First-principles data

| Formula | Space group | Case | Theory | Remark | Result |
|---|---|---|---|---|---|
| the reaction AlCl2* → AlCl* + Cl* on Al-terminated D023-ZrAl3(110) | - | - | RPBE//rev-vdW-DF2 | - | activation energy from the adsorbed reactant 0.23 eV |
| orthorhombic Hf0.5Zr0.5O2(100) on amorphous SiO2 | - | O vacancy with 2 Al in place of Hf and Zr beside it (charge -2; 1.0 Å into the orthorhombic Hf0.5Zr0.5O2 from the interface; nearest its centre are O at 1.9 Å, Si at 1.9 Å and Al at 2.0 Å) in a stack | PBEsol on HSE06 geometries | atoms' shifts narrowly missed their lab check; one small model of the interface; the alloy is an ordered stand-in | change in initial-state O 1s binding energy caused by the defect at one atom 2.8 Å from its centre -1.01 eV; change in initial-state O 1s binding energy caused by the defect at one atom 2.9 Å from its centre -0.70 eV; change in initial-state Hf 4f binding energy caused by the defect at one atom 3.2 Å from its centre -0.42 eV; change in initial-state O 1s binding energy caused by the defect at one atom 3.3 Å from its centre -0.85 eV; defect-induced O 1s BE shift without final-state effects (one atom 3.4 Å from the defect center, lower signed value of the 2 site types there) -1.46 eV; defect-induced initial-state O 1s binding-energy shift for one atom 3.4 Å from the defect center (higher-valued of 2 site types at that distance) -0.88 eV |
| amorphous indium zinc oxide with an atomic In:Zn ratio of 5:1 | - | O atom (bonded to 2 In and 2 Zn; 3.12 Å from the defect) at an O vacancy holding one H (charge -1; as H on metal; the missing O was bonded to 4 In; nearest metals In at 1.9 Å, In at 2.0 Å, In at 2.3 Å, In at 2.9 Å and Zn at 3.7 Å) | HSE06 on r2SCAN geometries | such values missed their lab check; a learned potential made the glass; it may ionize in a larger cell; metals trap two of the electrons, and in HSE06 such forms are almost never as stable as charge +1 | ¹⁷O quadrupolar coupling constant C_Q 2.25 MHz |
| reactant complex of the gas-phase ligand exchange Mo((CH3)3CN)2(N(CH3)2)2 + Al(CH3)3 → Mo((CH3)3CN)2(N(CH3)2)(CH3) + Al(N(CH3)2)(CH3)2 | - | 2S+1 = 1 | r2SCAN-D4//ωB97X-D3(BJ) | not checked against measurements | relative enthalpy at 298 K (vs. separated reactants) -105.6 kJ mol⁻¹ |
| reaction of TiFI3 with HF to form TiF2I2 and HI in the gas phase | - | - | CCSD(T)//ωB97X-D3(BJ) | the same calculation in ωB97M-V missed its lab check on transition metals' reaction enthalpies | H(products) − H(reactants) at 298 K -17.8 kJ mol⁻¹ |
| reaction of Ta(CH3)3(NH2)Cl with NH3 to form Ta(CH3)3(NH2)2 and HCl in the gas phase | - | - | ωB97M-V//ωB97X-D3(BJ) | this method missed its lab check on activation energies; the saddle lies below the separated products; a lower saddle may exist | ΔH‡(298 K) relative to separated reactants on the singlet surface 62.2 kJ mol⁻¹ |
| reaction SiH3CH3* → CH3* + SiH3* on Si-terminated IrSi(011) (axes b < a < c) precovered with 4.4 PF3 per nm² | - | surface cell area 1.57 nm² | r2SCAN+rVV10//rev-vdW-DF2 | the same calculation in rev-vdW-DF2 missed its lab check on clean surfaces' barriers; an adsorbed state may be short-lived | reverse activation barrier from the separately adsorbed products 2.56 eV |
| zinc blende CSi | - | Si vacancy neighboring a C-on-Si antisite, 3C structure, net charge -1, Cs-symmetric geometry | HSE06 at r2SCAN's lattice | - | length of the defect's shortest C-C bond 1.570 angstrom |
| gaseous C7H16BN (SMILES [BH3-][N+]12CCC(CC1)CC2) | - | from the crystal with space group P213, 4 formula units per primitive cell | rev-vdW-DF2 | - | total dipole moment 5.80 D; lowest harmonic vibrational frequency 107 cm^-1; ⟨B–N⟩ 1.625 angstrom |
| CuCl2 bulk | C2/m | etch reaction CuCl2(s) + CNCH3(g) → CuCl2(CNCH3)(g) | r2SCAN+rVV10 | - | ΔE_rxn per atom removed (overall reaction) 0.59 eV |
| amorphous Ga2O3 | - | Ga atom (bonded to 4 O; 3.58 Å from the defect) at an O vacancy (charge +2; the missing O was bonded to 3 Ga; nearest metals Ga at 2.1 Å, Ga at 2.2 Å, Ga at 3.0 Å, Ga at 3.1 Å and Ga at 3.3 Å) | HSE06 on r2SCAN geometries | such values missed their lab check; a learned potential made the glass | ⁷¹Ga NMR quadrupolar coupling parameter C_Q 20.2 MHz |
| pristine hexagonal La2O3(0001) | - | C atom (bonded to O and Mo; one of 4 alike) of intact adsorbed Mo(CO)6, coverage = 0.83/nm2 | r2SCAN on r2SCAN+rVV10 geometries | a bond of the surface opens; a little less sure, as it converged slowly | final-state partial charge on C from Bader analysis, including the charge of the core hole 0.27 e; number of electrons gained by the adsorbate on core-hole formation from Bader analysis, which overestimates the charge transfer 0.16 |
| excess Hf atom in non-crystalline Ta39Al14N47 | - | relaxed from the largest voids, site-averaged | PBEsol on r2SCAN geometries | not checked against measurements; a learned potential made the glass; an estimate, as the glass settled further at some sites | E_sol vs. bulk Hf -0.51 eV |
| CCCHC(O)CO(a) → CCCHCO(a) + CO(a) on the rhodium (100) surface | - | - | harmonic transition-state theory on rev-vdW-DF2 | this method missed its lab check on barriers | lg(k_fwd/s⁻¹) at 200 °C 11.0; lg(k_fwd/s⁻¹) at 300 °C 11.5; lg(k_fwd/s⁻¹) at 400 °C 11.8; log10 of the reverse rate coefficient in s⁻¹ per surface site at 300 °C, for unit coverages of the reacting species 1.2 |
| otherwise hydrogen-terminated AlN(0001) 2×2 surface with nitrogen adatoms | - | reaction C2H5* + H* → C2H6(g) (recombinative desorption) at an adatom and the nearest rest atom (N-C2H5 and Al-H), 1.00 nm² surface cell | r2SCAN+rVV10 | - | ZPVE correction to the activation barrier -0.21 eV; zero-point vibrational contribution to the energy of reaction to the separated products 0.04 eV |
| the reaction Ru(acac)3* → Ru(acac)2* + acac* on Ru(10-15) precovered with 5.9 NH per nm² | - | 1.69 nm² cell, acac: acetylacetonate | RPBE//rev-vdW-DF2 | the layer rearranges into a higher form than its reference, and a lower one may exist; the search may have missed a lower arrangement of the layer | transition-state energy relative to the gas-phase reactant 2.59 eV |
| SiH2I on Ru/Si-terminated RuSi(110) (CsCl type) with 12.3 O/nm² precoverage | - | surface cell area 0.97 nm² | optB88-vdW//rev-vdW-DF2 | the same calculation in rev-vdW-DF2 missed its lab check on clean surfaces; the surface itself rearranges; the layer rearranges into a lower form than its reference; an adsorbed state may be short-lived; the layer has a lower arrangement that the search missed; the search may have missed a lower arrangement of the layer; may include a further rebuilding of the surface | formation energy taking SiH4(g), HI(g) and H2(g) as reference states -1.32 eV; E_ads − E_ads(clean surface), positive if weaker 0.94 eV |
| bilayer of GaSe-type Ga2SSe (S-Ga-Ga-Se from the bottom) on PtSe2 in AbC AbbA stacking | - | stacking notation starts at the bottom, capitals mark anions, common in-plane lattice imposed on the layers | rev-vdW-DF2 | not checked against measurements | absolute VBM position (referenced to the vacuum above) -5.320 eV; conduction band edge with respect to the vacuum level above the slab -4.120 eV |
| amorphous InGaZnO4 generated with a cooling rate of 3 K/ps | - | O atom (bonded to 1 In, 1 Ga and 2 Zn; 3.27 Å from the defect) at an O vacancy (charge +2; the missing O was bonded to 1 Ga and 2 Zn; nearest metals Zn at 2.1 Å, Ga at 2.1 Å, Zn at 2.9 Å, In at 2.9 Å and Ga at 3.1 Å) | DFT-r2SCAN | such values missed their lab check; a learned potential made the glass; includes a lasting rearrangement of the glass | ¹⁷O quadrupolar coupling constant C_Q 3.30 MHz; EFG tensor asymmetry 0.41 |
| Ag diffusion along the coincidence interface of Rh(111) with Al-terminated α-Al2O3(0001) | - | matched at 3:1 surface cells, rotated by 30°, Al2O3 strained by -2.2% and -2.2% | RPBE | the same calculation in r2SCAN missed its lab check; an idealized interface; the cell's two interfaces act on each other across the thin layer | excess energy of Ag on a substitutional site over the most favorable Ag configuration there 0.00 eV; relative stability of the Ag_Rh–V_Rh pair (energy above the most stable Ag state there) 0.24 eV |
| wurtzite BeO with Mg on 4.17% of the cation sites | - | stress-free, one quasi-random Be46Mg2O48 cell, uniform polarization reversal through the layered hexagonal structure | DFT-r2SCAN | - | spontaneous polarisation along c, taken as half the switched charge 121.1 μC/cm2 |
| Si4O5N2 film on the Si(001) substrate | - | Si atom (bonded to 1 S at 2.13 Å and 3 Si at 2.31 to 2.34 Å; bonded to the added S; 1.3 Å into the Si from the interface) at a Si dangling bond (backed by three Si, a model of the Pb1 centre) with added SH (charge 0; 0.4 Å into the Si from the interface) in a stack | PBEsol ΔSCF on HSE06 geometries | atoms' shifts narrowly missed their lab check; one small model of the interface; the frozen core made Si's shifts 12% too large in test molecules | Si 2p XPS chemical shift from the mean binding energy inside the defect-free silicon 0.18 eV; initial-state (IS) core-level shift ΔEIS of Si 2p, with the mean binding energy inside the defect-free silicon taken as zero -0.06 eV; Si 2p final-state shift, referenced to the mean peak position in the interior of the pristine Si 0.24 eV |
| reaction Mo((CH3)3CN)2(N(CH3)2)2* → Mo((CH3)3CN)2(CH3NCH2)(N(CH3)2)* + H* on Mo(321) precovered with 5.4 Si per nm² | - | surface cell area 1.67 nm² | harmonic transition-state theory on RPBE//rev-vdW-DF2 | may be too fast, as any rise to the separated fragments isn't counted; the reactant is unbound in this method, so this means little | lg(k_fwd/s⁻¹) at 200 °C 9.1; lg(k_fwd/s⁻¹) at 300 °C 9.9; lg(k_fwd/s⁻¹) at 400 °C 10.5 |
| AlAs | F-43m, No. 216 | Cu_Al at the Al core of the 90° Shockley partial dislocation, Burgers vector 1/6⟨112⟩, line along ⟨110⟩, glide plane (111), core structure: glide set, with the double-period reconstruction, one defect per 16.1 Å of line | DFT-r2SCAN | not checked against measurements; includes the potential of a charged line, which depends on the cell | +2/+1 charge-state transition energy at the dislocation core, referenced to the bulk valence band edge 0.87 eV; +1/0 charge-state transition energy at the dislocation core, referenced to the bulk valence band edge 0.99 eV |